Simulation summary

Calculations on the gas-phase reaction Mn(OAc)2 → Mn(OAc) + OAc with a collision-limit estimate on r²SCAN-D4//PBE0-D3(BJ) (remark: not checked against measurements; the functionals disagree widely) yield a log10 of an upper bound on the high-pressure rate constant in s⁻¹ at 200 °C of -27.6, a log10 of an upper bound on the high-pressure rate constant in s⁻¹ at 300 °C of -19.3 and a log10 of an upper bound on the high-pressure rate constant in s⁻¹ at 400 °C of -13.4.

Calculations on the Σ37 (610)[001] symmetric tilt grain boundary in fcc Ir with PBEsol + spin-orbit coupling + Landauer transport (remark: the same calculation in r2SCAN missed its lab check; may not be converged) yield an AR of 0.510 fΩ m², a R̄ of 49.6 % and a Landauer conductance per unit area of 0.9731 ×10¹⁵ S/m².

Calculations on GeO2/Ge(001) interface with a nearby oxygen vacancy (layer: amorphous GeO2, distance from interface 2: 4.9 Å, bonded atoms: 2 Ge) with HISS (remark: one site in one model; shallow levels aren't counted) yield a stable charge state at the Ge VBM of 1 e and an equilibrium charge state at EF = EC in Ge of -2 e.

Calculations on interstitial H in amorphous InGaZnO4 (cooling rate of 3 × 10¹² K/s) (-1 charge state, OH with O bonded to Ga×2 (1.94/2.07 Å) and Zn (2.50 Å), d(H···O) = 1.93 Å to the next O) with DFT (r2SCAN) (remark: a learned potential made the glass; this method's wavenumbers just missed their lab check) yield an O-H stretching vibration wavenumber without anharmonic correction of 3556 cm-1, a length of the O–H bond of 0.972 Å and a Bader net charge on hydrogen of 0.58 e.

Calculations on the reaction NH2* + EtOH → OEt* + NH3 (EtOH = ethanol) on AlN(0001) with θ(NH2) = 0.75 and θ(NH3) = 0.25 per top-layer Al atom (1.00 nm² surface unit cell, gas-phase pressure of 10 Pa) with transition-state theory on r²SCAN+rVV10 (remark: this method missed its lab check on sticking probabilities; an unconfirmed saddle; the polar slab has an unscreened field; with estimated vibrations) yield an Arrhenius activation energy referenced to the adsorbed state at 250 °C of 2.80 eV, a log₁₀ of the Arrhenius prefactor for the surface reaction starting from the adsorbed state, in s⁻¹, at 250 °C of 12.9, a log10 of the forward rate constant from the adsorbed state (s⁻¹) at 250 °C of -14.1 and a log10 γ (γ = reaction probability per collision) at 250 °C of -29.3.

With RPBE//rev-vdW-DF2, we obtain for H2 adsorbed on (CH3)3CN-precovered Mo(110) with 2.9 (CH3)3CN per nm² (surface cell area 1.75 nm²) (remark: the same calculation in rev-vdW-DF2 missed its lab check on clean surfaces; an adsorbed state may be short-lived; it may split as it lands) an adsorption energy E_ads (negative = bound) of -0.07 eV.

Calculations on the reaction Si-OH + HF → Si-F + H2O of one molecule with one Si-OH bond in amorphous SiO2 with one OH group to six Si (modelled as Si36O75H6) (at one 1.62 Å bond picked for a low transition state, with the attacked Si bonded to 4 O, and the leaving O to 1 H and 1 Si at an angle of 122° to the bond, at the transition state) with r²SCAN+rVV10 (remark: the glass is a bond-switching model; the highest of 2 saddles) yield a Bader atomic charge Q of the attacked silicon centre of 3.26 e, a leaving O Bader charge of -1.46 e, a QTAIM charge of the molecule's F atom of -0.83 e and an atoms-in-molecules (AIM) net charge of the transferred hydrogen of 0.72 e.

Calculations on a Ru atom (in C8H10O2Ru; bonded to 6 C, and to N of the surface) of the adsorbed product of the step Ru(dmbd)(CO)3 → Ru(dmbd)(CO)2* + CO (dmbd = 2,3-dimethylbutadiene) on β-Si3N4 (0001) facet functionalized with NH2 at 6.0/nm² and NH at 6.0/nm² (surface concentration Γ = 0.67 nm⁻²) with r²SCAN+rVV10 (remark: the product may have lower forms) yield a min. Ru-C bond distance of 1.86 Å, a length of the longest ruthenium–carbon bond of 2.23 Å, a r(Ru_ads–N_surf) of 2.30 Å and a vertical offset Δz from the highest non-H atom of the pre-adsorption surface of 2.2 Å.

Calculations on a lattice As atom given an initial recoil energy in GaAs (space group F-43m) (4-fold coordinated by Ga, 144 atoms in the cell, 0 K, knock-on direction ≈3° from [-1-1-1] and 3° from an outward bond vector, Ga atom 2.5 Å ahead and 0.1 Å off that line, one run with recoil energy 10.9 eV) with DFT (r2SCAN) (remark: not checked against measurements) yield a stored energy E_stored of the displacement damage after structural relaxation of 5.29 eV.

Calculations on the reaction O-H* + HfCp2Cl2 → O-Hf(C5H5)2Cl* + HCl (HfCp2Cl2 = dichlorobis(cyclopentadienyl)hafnium) at a full inhibitor layer of bis(dimethylamino)dimethylsilane (bound by SiMe2(NMe2)2 + H* → SiC4H12N* + C2H7N; 1.7 per nm²) on amorphous HfO2 surface with an OH density of 6.7 nm⁻² (1.19 nm² surface unit cell, gas-phase pressure of 10 Pa) with transition-state theory on HSE06-D3(BJ)//r²SCAN+rVV10 (remark: not checked against measurements; from a constrained structure, not a true saddle; one patch of a glass that a learned potential made; with estimated vibrations) yield an Arrhenius activation energy referenced to the adsorbed state at 250 °C of 1.36 eV, a log10 of the forward rate constant from the adsorbed state (s⁻¹) at 250 °C of 0.4 and a log10 γ (γ = reaction probability per collision) at 250 °C of -12.3.

Calculations on a Nb substitutional (Nb_W) in body-centered cubic W with DFT (PBEsol) (remark: this method missed its lab check) yield a triply degenerate eigenvalue of the elastic dipole tensor (> 0 for dilatation of the crystal) of 3.0 eV.

With PBE0-D3(BJ)//ωB97X-D3(BJ), we obtain for gaseous GeOF2 (name: difluorooxogermanium) (remark: not checked against measurements) an IP_ad of 11.32 eV, an E(neutral) − E(anion) with both at the neutral equilibrium geometry of 1.15 eV, an adiabatic electron affinity of 2.53 eV and an E(neutral) − E(anion) at the anion's equilibrium geometry of 3.71 eV.

With hybrid DFT (HSE06), we obtain for a Ge-vacancy complex (v_Si–Ge_Si) in Si-I (charge +1, spin 1/2, about Cs symmetry, nucleus: Si with 3 Si at 2.34 to 2.37 Å and 1 Ge at 2.40 Å, 5.99 Å from the atom with the most spin) (remark: sensitive to the k-mesh) a Voronoi spin population of the atom of 0.028 electrons, a spin-up minus spin-down s occupation in the atom's PAW sphere of 0.002 electrons and a site-projected net spin of p character (PAW sphere) of 0.011 electrons.

Calculations on the reaction OH* + benzotriazole → C6H4N3* + H2O on amorphous Al2O3 surface with an OH density of 7.2 nm⁻² (1.11 nm² supercell) with HSE06-D3(BJ)//r²SCAN+rVV10 (remark: r2SCAN+rVV10 missed its lab check on barriers; a higher saddle may lie on the way; includes a surface proton's move; one patch of a glass that a learned potential made; other bonds change too; the slab has a lower form) yield a ΔE‡ (from the adsorbed state) of 0.54 eV.

Calculations on an ordered monolayer of the phosphonic acid C4H11O3P (R-PO(OH)2 → RPO3H* + H*, R = butyl, H* on a surface anion) on bare anatase TiO2(101) with r²SCAN+rVV10 on rev-vdW-DF2 geometries (remark: not checked against measurements; a small difference, which magnifies errors) yield a ΔE per added molecule (2.58 → 3.45 molecules/nm², ΔE < 0 favorable) of -2.1 eV.

With transition-state theory on optB88-vdW//r²SCAN+rVV10, we obtain for the reaction SiMe3(NHSiMe3) → hmds* + H* (by N-H scission; SiMe3(NHSiMe3) = hexamethyldisilazane) on clean Ru(0001) (1.01 nm² surface unit cell, gas-phase pressure of 10 Pa) (remark: r2SCAN+rVV10 missed its lab check on sticking probabilities; with estimated vibrations) a log10 of the forward rate constant from the adsorbed state (s⁻¹) at 250 °C of -0.2.

With r²SCAN-D4//ωB97X-D3(BJ), we obtain for the gas-phase ion-pair formation e⁻ + POBr2 → POBr⁺ + Br⁻ + e⁻ (remark: not checked against measurements) an Eth (thermochemical, 0 K) of 8.55 eV.

With LAK on r²SCAN geometries, we obtain for a Ga atom (bonded to 4 O; 3.83 Å from the defect) at interstitial H (charge -1; as H on metal; nearest metals In at 1.9 Å, In at 2.3 Å, In at 2.7 Å, In at 3.2 Å and Ga at 3.4 Å) in indium gallium oxide (amorphous, 1 In per 1 Ga) (remark: such values missed their lab check; a learned potential made the glass; usually not the lowest form at this charge) a ⁷¹Ga quadrupolar coupling constant C_Q of 13.7 MHz.

Calculations on planar-constrained hexagonal h-AlN with 25% of the cations replaced by Mg and 8.33% by Mo (stress-free, Al32Mg12Mo4N48 SQS supercell, one configuration) with r²SCAN+rVV10 (remark: not checked against measurements; a structure wasn't relaxed in its final electronic state; a structure has almost no gap, so the k-mesh may be too coarse; sensitive to the k-mesh or electronic state) yield a relative energy with respect to the wurtzite phase of 96.2 meV per formula unit.

Calculations on the gas-phase reaction AgCl(thf) → AgCl + THF (thf: tetrahydrofuran) with a collision-limit estimate on ωB97M(2)//PBE0-D3(BJ) (remark: not checked against measurements) yield a log10 of an upper bound on the high-pressure rate constant in s⁻¹ at 200 °C of 6.3, a log10 of an upper bound on the high-pressure rate constant in s⁻¹ at 300 °C of 8.2 and a log10 of an upper bound on the high-pressure rate constant in s⁻¹ at 400 °C of 9.6.

With r²SCAN-D4//PBE0-D3(BJ), we obtain for the gas-phase reaction GeH3(iBu) → GeH2 + isobutane (remark: not checked against measurements) a ΔrH(298 K) of 143.9 kJ/mol.

Calculations on Al[CH3CH(CH2)CH3]3 adsorbate on RhAl(110) with mixed Al/Rh termination with rev-vdW-DF2 (remark: this method missed its lab check on binding energies; some starts fell apart, so it may be short-lived) yield a Gibbs free energy change on adsorption (harmonic) at 200 °C and 10 Pa of -0.31 eV, a Gibbs free energy change on adsorption (harmonic) at 300 °C and 10 Pa of 0.00 eV and a Gibbs free energy change on adsorption (harmonic) at 400 °C and 10 Pa of 0.31 eV.

With scalar-relativistic r²SCAN, we obtain for an isolated K⁰–Kr⁰ atom pair (lowest-lying state found, classical elastic scattering, repulsive part of the interaction, K initially at rest, vs. Kr lab kinetic energy) (remark: not checked against measurements) a nuclear stopping cross-section Sn(E) at E = 314 eV of 618 eV Å², a nuclear stopping cross-section Sn(E) at E = 943 eV of 1040 eV Å², a nuclear stopping cross-section Sn(E) at E = 3143 eV of 1630 eV Å² and a nuclear stopping cross-section Sn(E) at E = 9430 eV of 2360 eV Å².

With HSE06 ΔSCF on r²SCAN geometries, we obtain for a Ga atom (neighbours O at 1.81, 1.87 and 1.87 Å; H at 1.60 Å; nearest metal Zn at 3.04 Å; 1.6 Å from the defect) at an O vacancy holding two H (charge +2; as one H on metal and a hydroxyl; the missing O was bonded to 2 In, 1 Ga and 1 Zn; nearest metals Ga at 1.8 Å, In at 2.2 Å, Zn at 2.5 Å, In at 2.5 Å and In at 3.6 Å) in amorphous In-Ga-Zn oxide (In:Ga:Zn = 2:3:1) (remark: not checked against measurements; a learned potential made the glass; without the cell's charged background, about 0.2 eV higher per unit of positive charge) a ΔBE(Ga 2p) relative to the Ga mean in the defect-free film of 0.17 eV.

With HSEsol, we obtain for the H-Ga pair (H_i–Ga_Sn) in rutile SnO2 (lowest-energy configuration for each charge state) (remark: the supercell may bias an open shell's anisotropy; not checked against measurements) a lowest diagonal component of the elastic dipole tensor in its principal axes, for charge state +1 and a Fermi level at the valence band edge (positive if it swells the crystal) of -4.4 eV, a middle eigenvalue of the elastic dipole tensor, charge state +1, EF at the valence band maximum (positive for lattice expansion) of -2.8 eV and a highest elastic dipole principal value for the defect with charge +1, Fermi level at the top of the valence band (expansion positive) of 0.3 eV.

Calculations on HfI4 adsorbed on dried amorphous SiO2, with strained, exposed Si and 1.4 free OH per nm² (coverage 0.69 per nm², intact) with r²SCAN+rVV10 (remark: one small patch, and a learned potential made the glass; the surface is metastable, as it has a lower form; at best metastable, as a reacted form is lower in r2SCAN+rVV10) yield a sum of the net atomic Bader charges over the adsorbate of 0.07 e and a vacuum-level change caused by the adsorbate of 0.22 eV.

With optB88-vdW//rev-vdW-DF2, we obtain for SiH(CH3)3 on Co(0001) (remark: the same calculation in rev-vdW-DF2 missed its lab check on binding energies; some starts fell apart, so it may be short-lived) a Gibbs free energy change on adsorption (harmonic) at 200 °C and 10 Pa of 0.57 eV, a Gibbs free energy change on adsorption (harmonic) at 300 °C and 10 Pa of 0.78 eV and a Gibbs free energy change on adsorption (harmonic) at 400 °C and 10 Pa of 0.99 eV.

With scalar-relativistic r²SCAN, we obtain for an isolated Nb⁰–Cs⁰ atom pair (lowest-energy electronic solution found) a HOMO energy at 2.4 Å of -2.65 eV, a HOMO energy at 2.6 Å of -2.71 eV and a HOMO energy at 2.8 Å of -2.47 eV.

Calculations on the gas-phase reaction [Au(Me-amd)]2 → 2 Au(Me-amd) (Me-amd: N,N'-dimethylacetamidinato) with ωB97M-V//PBE0-D3(BJ) (remark: not checked against measurements) yield a dissociation enthalpy ΔH at 298 K of 470.5 kJ/mol, a Gibbs energy change on reaction at 298 K and 1 bar of 404 kJ/mol, a Gibbs energy change on reaction at 500 K and 1 bar of 356 kJ/mol and a Gibbs energy change on reaction at 700 K and 1 bar of 308 kJ/mol.

With DFT (r2SCAN), we obtain for Cu (space group Fm-3m) (relaxed [100] tensile loading at a fixed hydrostatic pressure of −2 GPa, stress and strain measured from equilibrium at that pressure) (remark: past the first instability in r2SCAN) a spacing of the Cu-Cu neighbours stretched most by the load at 12.5% strain in tension of 2.656 Å, a spacing of the Cu-Cu neighbours stretched most by the load at 15% strain in tension of 2.685 Å, a spacing of the Cu-Cu neighbours stretched most by the load at 17.5% strain in tension of 2.715 Å, a spacing of the Cu-Cu neighbours stretched most by the load at 20% strain in tension of 2.747 Å, a spacing of the Cu-Cu neighbours stretched most by the load at 22.5% strain in tension of 2.779 Å and a spacing of the Cu-Cu neighbours stretched most by the load at 25% strain in tension of 2.812 Å.

Calculations on the gas-phase reaction Ni(CO)3(PH3) → Ni(CO)2(PH3) + CO with a collision-limit estimate on CCSD(T)//PBE0-D3(BJ) (remark: not checked against measurements; the program warned about an electronic state) yield a log10 of an upper bound on the high-pressure rate constant in s⁻¹ at 200 °C of 4.2, a log10 of an upper bound on the high-pressure rate constant in s⁻¹ at 300 °C of 6.7 and a log10 of an upper bound on the high-pressure rate constant in s⁻¹ at 400 °C of 8.4.

With r²SCAN-D4//ωB97X-D3(BJ), we obtain for I⁺ fragment ion production via e⁻ + TaCl3I → TaCl3 + I⁺ + 2e⁻ in the gas phase (remark: not checked against measurements; includes a large, rough spin-orbit shift; a ground state's spin is unsure) an Eth (thermochemical, 0 K) of 13.38 eV.